Q: What does BEEF-vdW give for a sheet of NbSn3S8 (space group C2/m) (2 layers)?
A: The computed band gap is 0.00 eV.

Q: What does HSEsol give for a CaLaCuTe3(010) slab (space group #11) (8.6 Å thick film)?
A: The computed band gap is 2.01 eV.

Q: What does HSE06 hybrid DFT give for Pb2Sn2MgCdSe6 (space group #5)?
A: The computed band gap is 0.67 eV.

Q: What does PBEsol+DMFT give for a tetragonal Heusler FeRh2Sn(100) slab (8.2 Å thick film)?
A: The computed band gap is 0.00 eV.